Computed values

According to r²SCAN, Ag$_{2}$CdS$_{4}$Si (110) (Pmn2$_{1}$) (Cd termination above S) has a surface energy of 0.27 J/m².
According to r²SCAN+rVV10 with HSE06 band edges, Se vacancy in AgCu2NbSe4 (P-42m) has an emission width at 300 K (electron capture at charge +1) of 0.44 eV.
At the HSE level, a defect pair of a Mg dopant on an In site and an In-site vacancy (Mg$_{In}$–V$_{In}$) in bixbyite indium sesquioxide shows a binding energy (positive if they attract) (Fermi level at mid-gap) of 0.68 eV and a binding energy (positive if they attract) (between neutral defects) of 1.22 eV.
According to r²SCAN, a random mixed crystal of Ca$_{x}$Sr$_{1-x}$MoO$_{4}$ (x = 0.75) (I4$_{1}$/a) has a mixing energy of 4.7 meV/atom, an interaction parameter of 0.149 eV per shared site, a density of 4.39 g/cm³ and a volume above Vegard's law of 0.1 %.
At the r²SCAN level, double perovskite barium yttrium tantalate (100) (Fm-3m) (O termination above 2 Ba, from the bulk band edges) shows an electron affinity of 0.31 eV.
At the r²SCAN level, GaPdYb (101) (Pnma) (PdGa termination above Ga) shows a surface energy of 1.18 J/m².
According to r²SCAN, cadmium carbodiimide (10-14) (R-3m) (N termination above CdC, from the bulk band edges) has an electron affinity of 2.84 eV.
At the r²SCAN with HSE06 band edges level, InAlO3 (P63/mmc) (remark: only lower bounds) shows a p type limit above valence band of 0.68 eV and a n type limit below conduction band of -0.75 eV.
At the r²SCAN+U level, AlCrO$_{6}$Y$_{2}$ (11-3) (P2$_{1}$/c) (O termination above 3 O) shows a moment within spheres of topmost atoms (Cr) of 2.30 μB.
According to r²SCAN with HSE06 band edges, an O-site vacancy (V$_{O}$) in BaO$_{3}$Zn$_{2}$ (Immm) (on the 4j site with fractional coordinates 0.5, 0, 0.21) (remark: further charges may be stable) has an emission width at 300 K (hole capture at charge 0) of 0.61 eV.
At the HSE level, C vacancy in Al4CO4 (Cmc21) (remark: further charges may be stable) shows a transition level above valence band (-1/-2) of 5.18 eV and a transition level below conduction band (-1/-2) of 0.01 eV.
At the HSE level, monoclinic MnMoO$_{6}$Sr$_{2}$ (001) (O termination above 2 Sr, from the bulk band edges) shows an ionization energy of 3.66 eV.
At the r²SCAN level, IrNiTi$_{2}$ (100) (Fm-3m) (NiIr termination above 2 Ti) shows a work function of 4.77 eV.
At the r²SCAN level, a Mg dopant on a B site (Mg$_{B}$) in c-boron nitride shows a transition level above valence band (+1/0) of -0.09 eV and a transition level above valence band (0/-1) of 0.38 eV.
According to r²SCAN, full-Heusler GeMnNi$_{2}$ (100) (2 Ni termination above MnGe) has a work function of 4.52 eV.
At the r²SCAN level, C$_{3}$TiZr$_{2}$ (10-12) (P-3m1) (C3TiZr2 termination above C3TiZr2) shows a surface energy of 1.67 J/m².